| Formula | Symmetry | Case | experiment | Functional | Result |
|---|---|---|---|---|---|
| wurtz-stannite HgAg2GeS4 | Pmn21, orthorhombic | - | - | hybrid DFT (HSE06) | lowest photon energy hν with α ≥ 10 μm⁻¹ 3.068 eV; R at 589 nm 19.73 %; RI at 589 nm 2.585; optical extinction coefficient at a wavelength of 589 nm 0.174; RI at 193 nm 2.379; optical extinction coefficient at a wavelength of 193 nm 1.226 |
| B2AsP | P-4m2, tetragonal | - | - | LAK | lowest photon energy hν with α ≥ 10 μm⁻¹ 3.784 eV; R at 589 nm 25.86 %; RI at 589 nm 3.069; optical extinction coefficient at a wavelength of 589 nm 0.010; RI at 193 nm 4.149; optical extinction coefficient at a wavelength of 193 nm 3.997 |
| SnBi4SiO10 | Cm, monoclinic | - | - | GW (G0W0 from HSE06) | lowest photon energy hν with α ≥ 10 μm⁻¹ 4.875 eV; R at 589 nm 12.91 %; RI at 589 nm 2.122; optical extinction coefficient at a wavelength of 589 nm 0.000; RI at 193 nm 2.702; optical extinction coefficient at a wavelength of 193 nm 1.245 |
| Sn2Cu2InYS6 | C2, monoclinic | - | - | DFT (PBEsol) | lowest photon energy hν with α ≥ 10 μm⁻¹ 1.563 eV; R at 589 nm 38.28 %; RI at 589 nm 3.937; optical extinction coefficient at a wavelength of 589 nm 1.069; RI at 193 nm 1.598; optical extinction coefficient at a wavelength of 193 nm 2.054 |
| Si2PN | P2/m, monoclinic | - | - | hybrid DFT (HSE06) | lowest photon energy hν with α ≥ 10 μm⁻¹ 2.556 eV; R at 589 nm 26.91 %; RI at 589 nm 3.139; optical extinction coefficient at a wavelength of 589 nm 0.220; RI at 193 nm 2.576; optical extinction coefficient at a wavelength of 193 nm 1.704 |
| CuMgSrF8 | Cm, monoclinic | - | - | DFT (r2SCAN) | lowest photon energy hν with α ≥ 10 μm⁻¹ 0.887 eV; R at 589 nm 15.94 %; RI at 589 nm 1.902; optical extinction coefficient at a wavelength of 589 nm 0.793; RI at 193 nm 1.201; optical extinction coefficient at a wavelength of 193 nm 0.012 |
| Ag2SiS3 | Cmc21, orthorhombic | - | - | GW (G0W0 from HSE06) | lowest photon energy hν with α ≥ 10 μm⁻¹ 3.743 eV; R at 589 nm 18.04 %; RI at 589 nm 2.477; optical extinction coefficient at a wavelength of 589 nm 0.000; RI at 193 nm 2.583; optical extinction coefficient at a wavelength of 193 nm 1.321 |
| AgSrBaSb | F-43m, cubic | - | - | DFT (r2SCAN) | lowest photon energy hν with α ≥ 10 μm⁻¹ 0.715 eV; R at 589 nm 34.85 %; RI at 589 nm 2.743; optical extinction coefficient at a wavelength of 589 nm 1.682; RI at 193 nm 0.966; optical extinction coefficient at a wavelength of 193 nm 1.376 |
| beryllia (BeO) | P42/mnm, tetragonal | Fe-on-Be substitution, site fraction 1/16 | - | SOGGA11 | lowest photon energy hν with α ≥ 10 μm⁻¹ 5.498 eV; R at 589 nm 7.855 %; RI at 589 nm 1.779; optical extinction coefficient at a wavelength of 589 nm 0.000; RI at 193 nm 1.889; optical extinction coefficient at a wavelength of 193 nm 0.189 |
| HgCu2SiSe2Te2 | Aem2, orthorhombic | - | - | r2SCANh | lowest photon energy hν with α ≥ 10 μm⁻¹ 2.026 eV; R at 589 nm 36.84 %; RI at 589 nm 3.980; optical extinction coefficient at a wavelength of 589 nm 0.636; RI at 193 nm 2.082; optical extinction coefficient at a wavelength of 193 nm 1.861 |
| AlB4P3Sb2 | R3m, rhombohedral | - | - | rev-vdW-DF2 | lowest photon energy hν with α ≥ 10 μm⁻¹ 2.628 eV; R at 589 nm 34.11 %; RI at 589 nm 3.806; optical extinction coefficient at a wavelength of 589 nm 0.085; RI at 193 nm 1.709; optical extinction coefficient at a wavelength of 193 nm 2.978 |
| SnSr3BaS5 | Cm, monoclinic | - | - | hybrid DFT (HSE06) | lowest photon energy hν with α ≥ 10 μm⁻¹ 2.179 eV; RI at 193 nm 1.924; optical extinction coefficient at a wavelength of 193 nm 1.149 |
| Be2Si2NAs3 | C2, monoclinic | - | - | GW (G0W0 from r2SCAN) | lowest photon energy hν with α ≥ 10 μm⁻¹ 2.912 eV; R at 589 nm 29.36 %; RI at 589 nm 3.365; optical extinction coefficient at a wavelength of 589 nm 0.036; RI at 193 nm 2.432; optical extinction coefficient at a wavelength of 193 nm 2.766 |
| Zn3TeSe2 | I212121 | - | - | mBJ | lowest photon energy hν with α ≥ 10 μm⁻¹ 3.161 eV; R at 589 nm 26.67 %; RI at 589 nm 3.133; optical extinction coefficient at a wavelength of 589 nm 0.095; RI at 193 nm 1.678; optical extinction coefficient at a wavelength of 193 nm 2.213 |
| CuAgCs2Br6 | I4/mmm, tetragonal | - | - | DFT (r2SCAN) | lowest photon energy hν with α ≥ 10 μm⁻¹ 0.242 eV; R at 589 nm 15.79 %; RI at 589 nm 1.232; optical extinction coefficient at a wavelength of 589 nm 0.933; RI at 193 nm 2.123; optical extinction coefficient at a wavelength of 193 nm 0.555 |
| cobalt arsenic sulfide (CoAsS) | P213, cubic | - | - | hybrid DFT (HSE06) | lowest photon energy hν with α ≥ 10 μm⁻¹ 2.469 eV; R at 589 nm 38.85 %; RI at 589 nm 4.308; optical extinction coefficient at a wavelength of 589 nm 0.070; RI at 193 nm 2.032; optical extinction coefficient at a wavelength of 193 nm 2.590 |
| Cu2Bi2SrBaS6 | Amm2, orthorhombic | - | - | DFT (PBEsol) | lowest photon energy hν with α ≥ 10 μm⁻¹ 1.988 eV; R at 589 nm 35.21 %; RI at 589 nm 3.831; optical extinction coefficient at a wavelength of 589 nm 0.560; RI at 193 nm 1.457; optical extinction coefficient at a wavelength of 193 nm 2.006 |
| PbSn2Ge2STe4 | P1, triclinic | - | - | DFT (PBEsol) | lowest photon energy hν with α ≥ 10 μm⁻¹ 0.801 eV; R at 589 nm 68.61 %; RI at 589 nm 3.912; optical extinction coefficient at a wavelength of 589 nm 5.072; RI at 193 nm 1.239; optical extinction coefficient at a wavelength of 193 nm 1.942 |
| La4Cu4S7O | R3m | - | - | hybrid DFT (HSE06) | lowest photon energy hν with α ≥ 10 μm⁻¹ 2.835 eV; R at 589 nm 20.38 %; RI at 589 nm 2.646; optical extinction coefficient at a wavelength of 589 nm 0.000; RI at 193 nm 2.092; optical extinction coefficient at a wavelength of 193 nm 1.273 |
| carborundum (SiC) | P3m1, trigonal | - | SiC (trigonal): refractive index 2.654 (293 K) | DFT (LDA) | lowest photon energy hν with α ≥ 10 μm⁻¹ 4.546 eV; R at 589 nm 22.44 %; RI at 589 nm 2.800; optical extinction coefficient at a wavelength of 589 nm 0.000; RI at 193 nm 3.988; optical extinction coefficient at a wavelength of 193 nm 1.890 |
| Ga2Al4AsP5 | P1, triclinic | - | - | WC | lowest photon energy hν with α ≥ 10 μm⁻¹ 2.744 eV; R at 589 nm 32.28 %; RI at 589 nm 3.631; optical extinction coefficient at a wavelength of 589 nm 0.004; RI at 193 nm 1.175; optical extinction coefficient at a wavelength of 193 nm 2.684 |
| GaInS3 | Cmc21, orthorhombic | - | - | rev-vdW-DF2 | lowest photon energy hν with α ≥ 10 μm⁻¹ 2.653 eV; R at 589 nm 27.18 %; RI at 589 nm 3.168; optical extinction coefficient at a wavelength of 589 nm 0.170; RI at 193 nm 2.285; optical extinction coefficient at a wavelength of 193 nm 2.049 |
| Hg2Sn4Se2STe3 | Pm, monoclinic | - | - | GW (G0W0 from r2SCAN) | lowest photon energy hν with α ≥ 10 μm⁻¹ 1.404 eV; R at 589 nm 51.49 %; RI at 589 nm 4.218; optical extinction coefficient at a wavelength of 589 nm 2.749; RI at 193 nm 1.303; optical extinction coefficient at a wavelength of 193 nm 1.659 |
| ScYS3 | Cmcm, orthorhombic | - | - | hybrid DFT (HSE06) | lowest photon energy hν with α ≥ 10 μm⁻¹ 3.268 eV; R at 589 nm 24.05 %; RI at 589 nm 2.925; optical extinction coefficient at a wavelength of 589 nm 0.005; RI at 193 nm 2.427; optical extinction coefficient at a wavelength of 193 nm 1.885 |
| SrTaNO2 | Ima2 | - | - | DFT (PBEsol) | lowest photon energy hν with α ≥ 10 μm⁻¹ 2.046 eV; R at 589 nm 27.38 %; RI at 589 nm 3.091; optical extinction coefficient at a wavelength of 589 nm 0.538; RI at 193 nm 1.859; optical extinction coefficient at a wavelength of 193 nm 1.163 |
| MgSbSe3 | R-3, rhombohedral | - | - | HSE06+D3 | lowest photon energy hν with α ≥ 10 μm⁻¹ 2.304 eV; R at 589 nm 28.85 %; RI at 589 nm 3.317; optical extinction coefficient at a wavelength of 589 nm 0.107; RI at 193 nm 2.263; optical extinction coefficient at a wavelength of 193 nm 1.659 |
| Ir4As4TeSe3 | R3, rhombohedral | - | - | SCAN0 | lowest photon energy hν with α ≥ 10 μm⁻¹ 3.317 eV; R at 589 nm 33.90 %; RI at 589 nm 3.788; optical extinction coefficient at a wavelength of 589 nm 0.000; RI at 193 nm 2.657; optical extinction coefficient at a wavelength of 193 nm 2.991 |
| SrSeV2O8 | C2/m, monoclinic | - | - | hybrid DFT (HSE06) | lowest photon energy hν with α ≥ 10 μm⁻¹ 3.193 eV; R at 589 nm 16.74 %; RI at 589 nm 2.385; optical extinction coefficient at a wavelength of 589 nm 0.000; RI at 193 nm 2.300; optical extinction coefficient at a wavelength of 193 nm 1.192 |
| calcium monoaluminate (CaAl2O4) | P21/m, monoclinic | - | CaAl2O4 (P21/c): refractive index 1.643 (at 589 nm) | mBJ | lowest photon energy hν with α ≥ 10 μm⁻¹ 7.881 eV; R at 589 nm 6.119 %; RI at 589 nm 1.657; optical extinction coefficient at a wavelength of 589 nm 0.000; RI at 193 nm 1.847; optical extinction coefficient at a wavelength of 193 nm 0.000 |
| Zn4STe3 | Cm, monoclinic | - | - | DFT (PBEsol) | lowest photon energy hν with α ≥ 10 μm⁻¹ 2.503 eV; R at 589 nm 29.51 %; RI at 589 nm 3.371; optical extinction coefficient at a wavelength of 589 nm 0.153; RI at 193 nm 1.558; optical extinction coefficient at a wavelength of 193 nm 2.364 |
| Sr3PbBa2B2N6 | I4mm | - | - | DFT (r2SCAN) | lowest photon energy hν with α ≥ 10 μm⁻¹ 2.248 eV; R at 589 nm 24.70 %; RI at 589 nm 2.956; optical extinction coefficient at a wavelength of 589 nm 0.230; RI at 193 nm 1.700; optical extinction coefficient at a wavelength of 193 nm 1.058 |
| Ga3Al3PAs5 | R3, rhombohedral | - | - | DFT (PBEsol) | lowest photon energy hν with α ≥ 10 μm⁻¹ 2.288 eV; R at 589 nm 36.65 %; RI at 589 nm 4.049; optical extinction coefficient at a wavelength of 589 nm 0.272; RI at 193 nm 1.122; optical extinction coefficient at a wavelength of 193 nm 2.623 |